Computed values

Task: estimate the HSE06-D3(BJ)//r2SCAN+rVV10 result for an inhibitor layer of pentanenitrile (bound by BuCN + H* → C5H10N*) on a-Al₂O₃ with a surface OH coverage of 7.2 per nm² (1.11 nm² supercell) (remark: r2SCAN+rVV10 missed its lab check on layers' densities and losses; one patch of a glass that a learned potential made; sensitive to the site; the slab has a lower form; this layer may not form).
Answer: stepwise reaction energy per added molecule for a coverage increase from 0 to 0.9 molecules/nm² -1.20 eV, stepwise reaction energy per added molecule for a coverage increase from 0.9 to 1.8 molecules/nm² -1.43 eV, stepwise reaction energy per added molecule for a coverage increase from 1.8 to 2.7 molecules/nm² -1.03 eV, stepwise reaction energy per added molecule for a coverage increase from 2.7 to 3.6 molecules/nm² -1.56 eV, stepwise reaction energy per added molecule for a coverage increase from 3.6 to 4.5 molecules/nm² -0.80 eV and stepwise reaction energy per added molecule for a coverage increase from 4.5 to 5.4 molecules/nm² -0.12 eV

Q: What does HSE06 (partly with r2SCAN force constants) + T-matrix and Boltzmann transport give for N on O's site in beta-Ga2O3 (space group C2/m) (threefold (two tetrahedral Ga neighbors) O site, neutral, 1 unpaired electron, 1e20 defects/cm³, 300 K, relaxation-time approximation) (remark: the same calculation in r2SCAN missed its lab check; leaves out scattering by the defect's spin or reorientation)?
A: The 50% accumulation frequency of the lattice thermal conductivity is 2.3 THz and the Λph at 50% cumulative κph is 76 nm.

Task: estimate the r2SCAN+rVV10 result for the reaction AsH2C(CH3)3(g) → AsHC(CH3)3* + H* (dissociative adsorption; AsHC(CH3)3 goes to the Si atom and H to the Ge atom) at the two atoms of one dimer (bare Si and bare Ge) on clean Si(001)-2×1 (2.36 nm² cell).
Answer: ZPE contribution to the surface reaction barrier Ea, referenced to the adsorbed reactant -0.08 eV, zero-point correction to ETS, with the separated reactants as the zero of energy -0.05 eV, change in the pre-reaction adsorption energy on including ZPE 0.03 eV and zero-point energy correction to the reaction energy from the separated reactants to the product 0.02 eV

Task: estimate the RPBE//rev-vdW-DF2 result for CH₂COH on Ni(111) (remark: the same calculation in rev-vdW-DF2 missed its lab check).
Answer: formation energy taking CH₄(g), H₂O(g) and H₂(g) as reference states 3.46 eV

Task: estimate the PBE0-D3(BJ) on r2SCAN+rVV10 geometries result for the reaction Si-O + NH3 → Si-NH2 + H-O of one molecule with one Si-O bond in a-Si₄O₅N₂ (single typical site: bond length 1.61 Å, Si under attack with 3 O and 1 N neighbors, departing O with 2 Si neighbors and a bond angle of 131°) (remark: not checked against measurements; a learned potential made the glass).
Answer: energy of the pre-reaction complex relative to the gas-phase molecule and the bare glass -0.05 eV

Task: estimate the r2SCAN with semicore states result for an O atom (bonded to 1 In and 3 Zn at 1.91 to 2.20 Å) in amorphous multicomponent oxide with In, Ga and Zn cations in a mole ratio of 2:1:3 (melt-quench model no. 2, without defects) (remark: such values missed their lab check; a learned potential made the glass).
Answer: oxygen-17 quadrupolar coupling C_Q 3.21 MHz

Q: What does HISS give for a C dangling bond (backed by three Si) near the interface of SiO2 on 4H-SiC(11-20) (0.9 Å into the 4H-SiC from interface 2) (remark: one site in one model; the same calculation in HSE06 failed its lab check)?
A: The (0/-1) charge transition level above the VBM of 4H-SiC is 2.40 eV.

Q: What does r2SCAN+rVV10 give for a substrate-free HfO₂ film with a thickness of 6 cation layers, cut parallel to the (001) plane of the polar Pca21 crystal (polar axis c, 1×2 cell, with 2 × (OH⁻ added on the positive face and H⁺ added on the negative face), doped with 1 N for O and 1 F for O per 52 Å² cell, dopants in the middle layers) (remark: not checked against measurements)?
A: The shortest F–N distance is 3.28 Å and the avg. bond-vector change (far from dopants) is 0.03 Å.

Task: estimate the RPBE//rev-vdW-DF2 result for the TiSi₂(131) surface step CH₃CH₂CH₂(ad) → CH₃CH₂CH(ad) + H(ad) (Strukturbericht C54, Si/Ti-terminated, cell edges a < b < c).
Answer: Ea from the adsorbed reactant 0.85 eV

Q: What does detailed balance with unit sticking on rev-vdW-DF2 give for CH₃I on Rh(111) (remark: this method missed its lab check on binding energies)?
A: The common logarithm of the desorption rate coefficient k_des in s⁻¹ at 200 °C is 2.9, the common logarithm of the desorption rate coefficient k_des in s⁻¹ at 300 °C is 5.0 and the common logarithm of the desorption rate coefficient k_des in s⁻¹ at 400 °C is 6.4.

Q: What does CCSD(T)//ωB97X-D3(BJ) give for dissociative electron ionisation of an isolated MoO₂Cl(OH) molecule into MoOCl(OH)⁺, atomic oxygen and 2 outgoing electrons (remark: not checked against measurements; some of this molecule's thresholds have a large triples correction)?
A: The thermochemical threshold at 0 K is 14.97 eV.

Task: estimate the r2SCAN on r2SCAN+rVV10 geometries result for a surface Mo atom (bonded to 10 Mo, and to N and Ta of the adsorbate; 0.2 Å above the adsorbate-free surface's top heavy atom) beside reacted Ta(NMe2)5 (split into C8H24N4Ta (on Mo) and C2H6N (on Mo)) on bare Mo(110) (coverage 0.89 per nm²) (remark: other products may be lower).
Answer: Q_Bader of Mo (ground state) 0.25 e and final-state Bader charge of Mo, including the core-hole charge -0.19 e